DFT results

compound  space group  system  functional  remark  ²⁷Al principal hyperfine constant Aii (smallest in magnitude) [MHz]  intermediate-magnitude principal value of the ²⁷Al hyperfine tensor [MHz]  largest-magnitude principal value of the ²⁷Al hyperfine tensor [MHz]
wurtzite aluminum nitride  P63mc  nearest-neighbor Sc_{Al}–Si_{Al} pair, charge 0, spin 1/2, about C1 symmetry, nucleus: Al with 4 N at 1.90 to 1.94 Å, 2.94 Å from the atom with the most spin  DFT-HSE06  the isotropic part lacks core polarization  23.9  24.1  58.2
α-aluminum oxide  R-3c  nearest-neighbor Ga_{Al}–Hf_{Al} pair, charge 0, spin 1/2, about C3 symmetry, nucleus: Al with 6 O at 1.84 to 1.99 Å, 3.37 Å from the atom with the most spin, mean of 3 alike  DFT-HSE06  this charge is never the stable one; the isotropic part lacks core polarization  3.59  3.73  5.02